compound & symmetry & case & method & remark & m$_e$* [m_e] & lab value \\
\hline
Y$_2$InGaO$_6$ & R3, #146 & - & GGA-PBEsol & - & 0.34 & - \\
K$_2$AgBi & Cmcm, #63 & - & r²SCAN & - & 0.19 & - \\
Li$_2$TaNbO$_6$ & Amm2, #38 & - & GGA-PBE & doubtful & 2.75 & - \\
SnPtS$_4$ & C2/m, #12 & atomically thin sheet, 4L & PBE+D3(BJ) & - & 0.49 & - \\
GaAl$_3$B$_2$N$_6$ & Cm, #8 & - & GGA-PBE & - & 0.40 & - \\
MgZnSiGeO$_6$ & R3, #146 & - & GGA-PBE & - & 0.31 & - \\
H4Li4O10SSe & P1 & - & mBJ & - & 2.16 & - \\
MgZnGeSiN$_4$ & P1, #1 & - & r²SCAN & - & 0.29 & - \\
1T-HfSe$_2$ & P$\bar{3}$m1, #164 & atomically thin sheet, 4L & LDA & doubtful: the gap is so narrow that the bands may be inverted & 0.33 & - \\
BaPbS2 & R-3m & - & GGA-PBE & - & 0.28 & - \\
CsKBr$_2$ & R$\bar{3}$m, #166 & - & GGA-PBE & - & 0.39 & - \\
pyrochlore La$_2$Zr$_2$O$_7$ & - & - & GGA-PBE & - & 1.08 & - \\
ScSbSe$_2$Te & R3m, #160 & - & LDA & - & 0.50 & - \\
In$_2$AlP$_2$As & Cm, #8 & - & revPBE+D3(BJ) & - & 0.09 & - \\
GeSb$_2$SeTe$_3$ & Cm, #8 & - & LDA & doubtful: the gap is so narrow that the bands may be inverted & 0.13 & - \\
InScAl2O6 & R3 & - & GGA-PBEsol & - & 0.41 & - \\
Al$_5$Sb$_2$P$_2$As & C2, #5 & - & GGA-PBE & doubtful & 0.33 & - \\
β-InSe & P6$_3$/mmc, #194 & - & PBE+D3(BJ) & - & 0.07 & InSe (phase not stated): electron mass = 0.143 m_e \\
Hf$_2$SSe$_3$ & Pm, #6 & atomically thin sheet, 2L & r²SCAN+rVV10 & - & 0.38 & - \\
YInSc3N5 & Cm & - & r²SCAN & - & 0.39 & - \\
BiSbTe3 & P2/m & sheet, 2 layers & PBE+D3(BJ) & - & 0.09 & - \\
Sc$_4$Zr$_3$O$_{12}$ & R$\bar{3}$, #148 & - & LDA & doubtful & 1.54 & - \\
BiTeI & P3m1 & sheet, 3 layers & r²SCAN+D3(BJ) & - & 0.32 & - \\
In2Al3Sb5 & Imm2 & - & r²SCAN & - & 0.07 & - \\
Ga$_2$AlInO$_6$ & R3, #146 & - & GGA-PBEsol & - & 0.25 & - \\
AlGa$_5$As$_4$Sb$_2$ & P1, #1 & - & r²SCAN+D3(BJ) & - & 0.05 & - \\
Bi$_2$Sb$_4$Te$_9$ & C2/m, #12 & atomically thin sheet, 2L & PBEsol+D3 & - & 0.09 & - \\
SnHf2SiO8 & P-1 & - & GGA-PBEsol & - & 0.45 & - \\
BaSrZrTiO$_6$ & F$\bar{4}$3m, #216 & - & LDA & - & 0.58 & - \\
Mo$_2$Se$_3$Te & Cm, #8 & - & LDA & doubtful & 0.53 & - \\
Fe$_2$SbAsS$_2$ & P$\bar{1}$, #2 & - & GGA-PBEsol & - & 1.22 & - \\
Ge3SnSi2N8 & P1 & - & LDA & - & 0.29 & - \\